Fm-3m Al(111) on R3m InGaZnO4(11-20); r2SCAN+rVV10 (remark: this method failed a lab check: work of separation); work of separation W$_{sep}$ 1.71 J/m²
Cc Cu2GeS3(010) on P-43m Cu3NbS4(110); r2SCAN+rVV10; work of separation W$_{sep}$ 0.739 J/m²; minimum interfacial distance 2.15 angstrom; interfacial dipole energy 0.419 eV
ZnGa2S4(100)/Cu2ZnGeS4(001); r2SCAN+rVV10; work of separation W$_{sep}$ 0.365 J/m²; minimum interfacial distance 2.25 angstrom; interfacial dipole energy -0.637 eV
Na (110)/W$_{2}$C (010), coincidence cell 3; r2SCAN+rVV10; work of separation W$_{sep}$ 1.96 J/m²; minimum interfacial distance 2.55 angstrom
ScNi$_{2}$ (100)/TiC (100); r2SCAN+rVV10; work of separation W$_{sep}$ 3.11 J/m²; minimum interfacial distance 2.00 angstrom; Φ(ScNi$_{2}$) − Φ(TiC) -0.257 eV
Ti$_{2}$InN (0001)/InSe (0001) [P$\bar{6}$m2]; r2SCAN+rVV10 (remark: this method failed a lab check: work of separation); work of separation W$_{sep}$ 2.50 J/m²
BiCuS$_{2}$ (001)/AgScSe$_{2}$ (10$\bar{1}$2); r2SCAN+rVV10; work of separation W$_{sep}$ 0.500 J/m²; minimum interfacial distance 2.47 angstrom; interfacial dipole energy -0.160 eV
MgB$_{9}$N (01$\bar{1}$5)/CuInS$_{2}$ (103); r2SCAN+rVV10; work of separation W$_{sep}$ 2.76 J/m²; minimum interfacial distance 1.90 angstrom; interfacial dipole energy -0.0137 eV